An O atom (bonded to 2 In, 1 Ga and 1 Zn; 3.52 Å from the defect) at interstitial H (charge -1; as a hydroxyl; nearest metals In at 2.6 Å, In at 2.6 Å, In at 2.7 Å, Ga at 2.8 Å and In at 2.8 Å) in amorphous mixed oxide of indium, gallium and zinc in the atomic proportions 2:2:1 was studied in HSE06 on r2SCAN geometries (remark: such values missed their lab check; a learned potential made the glass; it may ionize in a larger cell; metals trap two of the electrons, and in HSE06 such forms are almost never as stable as charge +1), where its ¹⁷O quadrupole coupling constant (C_Q) equals 3.89 MHz. Within a mean-field microkinetic model on r2SCAN+rVV10//rev-vdW-DF2 (worse than guessing on published processes), thermal ALD of Rh on Rh(211) from [RhCl(PF3)2]2, then NH3 (doses: 10 Pa for 2 s then 100 Pa for 10 s, with 5 s purges) (remark: this model missed its lab check; every site acts as a step edge in the model; the slab's lower magnetic state isn't used; self-limited growth) is found to have a net GPC (Rh, 200 °C) of 2.3 atoms/nm², a net GPC (Rh, 300 °C) of 4.3 atoms/nm² and a net GPC (Rh, 400 °C) of 6.4 atoms/nm². A surface Ga atom (bonded to 3 O, and to N of the adsorbate; 1.1 Å below the adsorbate-free surface's top heavy atom) beside reacted SiH3(NiPr2) (split into C6H16NSi (on Ga and O) and H (on Zn)) on clean amorphous InGaZnO4 (coverage = 0.86/nm2) was studied in r2SCAN on r2SCAN+rVV10 geometries (remark: one small patch, and a learned potential made the glass; other products may be lower), where its Ga Bader charge (ground state) equals 1.84 e and its final-state Bader charge of Ga, including the core-hole charge equals 2.18 e. HfI4 adsorbed on a full inhibitor layer of trimethoxy(propyl)silane (bound by Si(nPr)(OMe)3 + H* → SiC5H13O2* + CH4O; 2.8 per nm²) on amorphous SiO2 with 4.1 OH per nm² (1.45 nm² cell) was studied in r2SCAN+rVV10 (remark: not checked against measurements; one patch of a glass that a learned potential made; the slab has a lower form), where its E_ads of the molecule (negative = bound) equals -0.51 eV. Within r2SCAN+rVV10, ZnEt2 adsorbed on bare GaN(10-10) (0.55 intact molecules per nm²) (remark: at best metastable, as a reacted form is lower in r2SCAN+rVV10) is found to have an E_def(surface) of 0.25 eV, a deformation energy of the adsorbate of 0.75 eV, an interaction energy of the strained adsorbate and surface in the distortion/interaction analysis of -2.63 eV and a dispersion component of the adsorption energy from the nonlocal correlation functional of -0.47 eV. An In atom (with a share of the trapped electrons; neighbours O at 2.08, 2.13, 2.20 and 2.26 Å; nearest metal In at 2.82 Å; 4.81 Å from the defect) at an O vacancy holding one H (charge -1; as H on metal; the missing O was bonded to 1 In and 2 Zn; nearest metals Zn at 1.8 Å, Zn at 2.0 Å, In at 2.2 Å, In at 3.2 Å and Zn at 3.3 Å) in amorphous indium zinc oxide with an atomic In:Zn ratio of 1:2 was studied in LAK on r2SCAN geometries (remark: such values missed their lab check, which had only other elements; a learned potential made the glass; it may ionize in a larger cell; metals trap two of the electrons, and in HSE06 such forms are almost never as stable as charge +1), where its ¹¹⁵In NMR quadrupolar coupling parameter C_Q equals 243 MHz and its η (EFG) equals 0.75. Within PBEsol on r2SCAN+rVV10 geometries, a freestanding ZrO2 membrane with (101) faces and 8 cation layers, derived from the centrosymmetric Pbcn polymorph (hkl relative to a 5.0 Å × 5.6 Å × 5.2 Å cell, unpassivated) (remark: not checked against measurements) is found to have an energy of the parent bulk crystal relative to the bulk monoclinic (P21/c) phase of 159.5 meV per cation. Within harmonic transition-state theory on r2SCAN+rVV10//rev-vdW-DF2, the reaction CHNH2* → NH2* + CH* on Si-terminated hexagonal MoSi2(10-11) (remark: the same calculation in rev-vdW-DF2 missed its lab check on barriers) is found to have a log10(kf/s⁻¹) at 200 °C of 6.1, a log10(kf/s⁻¹) at 300 °C of 7.4, a log10(kf/s⁻¹) at 400 °C of 8.3 and a log₁₀(k_−1/s⁻¹), reverse step, per site with θ = 1 for each reacting adsorbate, T = 300 °C of -4.9.